First-principles data

We ran r2SCAN ΔSCF on r2SCAN+rVV10 geometries on a Mo atom (in F4HMoO; bonded to 4 F and O, and to 2 O of the surface) of the adsorbed product of the step O-MoF5* + H2O → O-MoF4(OH)* + HF (earlier: MoF6 binds at O-H and loses F as HF) on amorphous InGaZnO4 with 6.9 OH groups/nm² (at a coverage of 0.86/nm²) (remark: not checked against measurements; one small patch, and a learned potential made the glass; the surface is metastable, as it has a lower form; the product may have lower forms; less sure for a transition metal in a compound) and found that its Mo 3d5/2 binding-energy shift excluding final-state relaxation, relative to Mo coordinated to 6 F in gaseous MoF6 is -2.36 eV.